Formula & Space group & System & Theory & Result \\
\hline
CaCuAs & P-6m2 & - & HSE06 & average DOS within approximately ±0.2 eV of the Fermi level 0.142 states/eV per atom \\
Mn3Sn2Se2 & R-3m & Ge substituting for Sn (12-fold site), 1 in 8 & MACE-MPA-0 (machine-learned potential) & substitution energy 0.5 eV \\